First-principles data

PBEsol+SOC run on GdCuO2 [R-3m], (11-20) surface, 5.4 Å film finished: E_surf = 1.01 J m-2
PBEsol run on CoGa2 [Fddd], (010) surface, 4.3 Å film finished: E_surf = 1.56 J m-2
r2SCAN+SOC run on orthorhombic Nb3B4 (100) surface [Immm], 7.8 Å thin film (remark: doubtful: it includes the strain energy of another functional's geometry) finished: E_surf = 3.26 J m-2
HSE06 run on MgPd2 [Pnma], (001) surface, 4.1 Å film (remark: doubtful: it includes the strain energy of another functional's geometry) finished: E_surf = 1.41 J m-2
r2SCAN run on hexagonal Ni3PtCo3 (10-10) surface [P6_3/m], 11.5 Å thin film finished: E_surf = 2.33 J m-2
r2SCAN+SOC run on orthorhombic Cu2GeSe3 (100) surface [Cmc2_1], 11.7 Å thin film (remark: doubtful: it includes the strain energy of another functional's geometry) finished: E_surf = 0.25 J m-2
LDA run on tetragonal In2SbSe (110) surface [P4/mmm], 5.9 Å thin film (remark: doubtful: it includes the strain energy of another functional's geometry) finished: E_surf = 0.35 J m-2
PET-OMAD-S+D3(BJ) (machine-learned potential) run on monoclinic Al2Ga2NP3 (010) surface [Cm], 5.5 Å thin film finished: E_surf = 1.27 J m-2
HSE06 run on monoclinic WV9 (100) surface [P2_1/m], 14.0 Å thin film (remark: doubtful: it includes the strain energy of another functional's geometry) finished: E_surf = 2.98 J m-2
LDA run on rhombohedral ordered In0.6Ga0.4P0.4Sb0.6 (11-20) surface [R3m], 8.6 Å thin film (remark: doubtful: it includes the strain energy of another functional's geometry) finished: E_surf = 0.53 J m-2
HISS run on monoclinic ordered In0.5Ga0.25Al0.25Te (100) surface [C2], 7.0 Å thin film (remark: doubtful: it includes the strain energy of another functional's geometry) finished: E_surf = 0.27 J m-2
PBEsol run on orthorhombic Ga5Ge (010) surface [Cmmm], 11.9 Å thin film finished: E_surf = 0.64 J m-2
AM05 run on trigonal CuYSe2 (11-20) surface [P3m1], 4.0 Å thin film (remark: doubtful: it includes the strain energy of another functional's geometry) finished: E_surf = 0.50 J m-2
r2SCAN run on pyrite-type PdN2 (001) surface, 12.1 Å thin film (remark: doubtful: the cells may differ in a second way, such as a distortion that only some of them made, so their differences needn't come from the stated change) finished: E_surf = -0.76 J m-2
PBEsol run on HfTi2MoN4 [P-3m1], (11-20) surface, 7.3 Å film finished: E_surf = 2.46 J m-2
r2SCAN+D3(BJ)-ATM run on YGaGe [P3m1], (11-20) surface, 8.2 Å film (remark: doubtful: the cells may differ in a second way, such as a distortion that only some of them made, so their differences needn't come from the stated change) finished: E_surf = 1.07 J m-2
TM run on monoclinic YCaO2Cl (010) surface [C2/m], 7.9 Å thin film (remark: doubtful: it includes the strain energy of another functional's geometry) finished: E_surf = 0.89 J m-2
PBEsol run on tetragonal FeCaPN (100) surface [P4/nmm], 7.3 Å thin film finished: E_surf = 1.94 J m-2
HSE06 run on tetragonal Mo4Nb5 (110) surface [I4/mmm], 13.6 Å thin film (remark: doubtful: it includes the strain energy of another functional's geometry) finished: E_surf = 2.70 J m-2
r2SCAN run on monoclinic Au6Zr2Sc (010) surface [C2/m], 7.7 Å thin film finished: E_surf = 1.04 J m-2
PBEsol run on orthorhombic ordered Mg0.2Cd0.4Hg0.4S (100) surface [Imm2], 8.2 Å thin film finished: E_surf = 0.38 J m-2
r2SCAN run on YScSb [P4/nmm], (100) surface, 10.7 Å film finished: E_surf = 1.23 J m-2
HSE06 run on tetragonal InAg3Ca (100) surface [I4mm], 10.3 Å thin film (remark: doubtful: it includes the strain energy of another functional's geometry) finished: E_surf = 0.71 J m-2
SCAN run on rhombohedral SrLi4As2 (11-20) surface [R-3m], 6.6 Å thin film (remark: doubtful: it includes the strain energy of another functional's geometry) finished: E_surf = 0.89 J m-2